Calculated properties

## Ga2S3 in R-3m
HSE06+D3(BJ) results
calculated band gap: 1.00 eV
measured: Ga2S3 (Cc): band gap = 3.2 eV

## SrCoCuGe2 in #119, lattice fixed to that of SrPdCuGe2
PBEsol+DMFT results
largest lasting moment of a d shell in the paramagnet: 0.737 μB
largest instantaneous moment of a d shell: 1.540 μB
mass enhancement of the quasiparticles: 1.893

## MgTiO3 in Cmcm
EV93 results
electron effective mass: 1.27 m_e

## Ba4CuAgAu2O8 in I4/mmm, at 2.5 GPa
HSE results
calculated band gap: 0.00 eV

## AgNi8In3 in #160
PBEsol+DMFT results
largest lasting moment of a d shell in the paramagnet: 0.193 μB
largest instantaneous moment of a d shell: 1.010 μB
mass enhancement of the quasiparticles: 1.787

## Fe6GaTl in #123, biaxially strained by +0.75% in the (001) plane
GGA-PBEsol results
magnetic moment: 1.75 μB/atom

## Sn3Ga in #221, lattice fixed to that of Cu3Ga
GGA-PBEsol results
remark: doubtful
mean Fermi velocity: 14.21 10⁵ m/s

## PbSi6C3Ge4 in #8
MS1 results
density of states within about 0.4 eV of the Fermi level: 0.167 states/eV per atom